Formula & Symmetry & System & Theory & Remark & Result \\
\hline
copper (Cu) & Fm-3m & brittle cleavage along a (111) sheet of Li solutes occupying Cu lattice sites, 4.52 Li per nm² or 1 per 4 primitive cells of the plane, neutral cell, cut between atomic planes 2.06 Å apart & RPBE on rescaled r²SCAN geometries & not checked against measurements & change in the rigid work of separation per Li atom (from the pure crystal's) -0.11 eV; peak traction (in rigid separation, estimated at r2SCAN's peak opening) 16.1 GPa; relative change in the peak traction (from the pure crystal's, estimated at r2SCAN's peak opening) -6.9 % \\
free-standing (112) slab of tetragonal (P42/nmc) HfO$_{2}$ with 8 cation layers & - & indexed on a 3.6 × 3.6 × 5.2 Å cell, with 3 H2O taken up on each face per 36 Å² cell & r²SCAN+rVV10 & the same calculation in HSE06 missed its lab check; it may have no barrier to the lower form; some molecules are loosely bound and turn easily; sensitive to the arrangement of H; only metastable; the k-mesh can miss a band edge & ionisation energy (from the bulk band edge, mean of both faces) 6.28 eV \\
AlMe2Cl adsorbed on bare amorphous InGaZnO4 & - & coverage 0.86 per nm², intact & rev-vdW-DF2//r²SCAN+rVV10 & not checked against measurements; one small patch, and a learned potential made the glass; counts from the monomer, though the vapour can be largely dimers; at best metastable, as a reacted form is lower in r2SCAN+rVV10 & adsorption energy (negative if bound) -2.66 eV \\
niobium metal (Nb) & Im-3m & impurity-diffusion jump of one silicon atom into a neighboring niobium vacancy, 2.86 Å jump with fractional vector 0.5, 0.5, 0.5 & DFT-r2SCAN & not checked against measurements & energy barrier 0.85 eV \\
atomic O adsorbed on Si/Ti-terminated Ti5Si3(0001) & - & - & r²SCAN+rVV10//rev-vdW-DF2 & the same calculation in rev-vdW-DF2 missed its lab check; run without spin, with rev-vdW-DF2's change with spin added; the program warned about an electronic state; an adsorbed atom has sunk below the surface & formation energy (against H2O(g) and H2(g)) -3.56 eV \\
hydroxylated wurtzite ZnO(0001) surface with 5.6 OH per nm² in bridge sites & - & Hf atom (in Cl3Hf; bonded to 3 Cl, and to 2 O of the surface) of the adsorbed product of the step O-H* + HfCl4 → O-HfCl3* + HCl, coverage 0.92 per nm² & PBEsol ΔSCF on r²SCAN+rVV10 geometries & not checked against measurements; the slab has an unscreened polarization field; the product may have lower forms; less sure for a transition metal in a compound & core-level Hf 4f7/2 binding-energy shift (relative to Hf bonded to 4 Cl in gaseous HfCl4) -4.89 eV \\
TaCl4 adsorbed on Al-terminated Al3Ta(110) & - & - & r²SCAN+rVV10//rev-vdW-DF2 & the same calculation in rev-vdW-DF2 missed its lab check on binding energies; the program warned about an electronic state & harmonic free energy of adsorption at 10 Pa (200 °C) -1.95 eV; harmonic free energy of adsorption at 10 Pa (300 °C) -1.66 eV; harmonic free energy of adsorption at 10 Pa (400 °C) -1.38 eV \\
gaseous BiF4 & - & name: bismuth tetrafluoride & ωB97M-V//ωB97X-D3(BJ) & not checked against measurements; unsure, as CCSD(T) disagrees & vertical ionization energy 11.75 eV; adiabatic ionization energy 11.32 eV \\
cleavage of CHNH* into CH* and NH* on γ-TiAl(110) terminated by Al & - & - & harmonic transition-state theory on RPBE//rev-vdW-DF2 & - & log10 of the forward rate constant in s⁻¹ (200 °C) 9.7; log10 of the forward rate constant in s⁻¹ (300 °C) 10.4; log10 of the forward rate constant in s⁻¹ (400 °C) 10.9; log10 of the backward rate constant in s⁻¹ (300 °C, per site at unit coverages) -1.7 \\
platinum (Pt) & Fm-3m & substitutional Sc on the Pt site at the (111) intrinsic stacking fault & RPBE on r²SCAN geometries & not checked against measurements & segregation energy (on the site nearest the fault plane, negative if bound) -0.087 eV; segregation energy (on the lowest site near the fault, negative if bound) -0.107 eV \\
substitution step from [MoO$_{2}$(OH)$_{2}$(H$_{2}$O)] + C$_{6}$H$_{5}$NO$_{2}$ to [MoO$_{2}$(C$_{6}$H$_{4}$NO$_{2}$)(OH)(H$_{2}$O)] + H$_{2}$O in water & - & ligand, in any protonation state: picolinate & ωB97M-V/SMD//B3LYP-D4 with 12 explicit outer waters plus a DLPNO-CCSD(T) correction found without them & not checked against measurements, and ωB97M-V/SMD's mean absolute error on binding constants is 1.8 log units; a structure keeps a stray imaginary mode & log10 of the equilibrium constant at 25 °C 9.3 \\
zinc-blende silicon carbide & - & substitutional Cd on the C site ($\mathrm{Cd_{C}}$), charge +4 & DFT-HSE06 & from a small supercell, whose images affect the defect strongly; rough, as an atom is too loosely held to be harmonic & on-site force constant of Cd (in any direction) 10.0 eV/Å² \\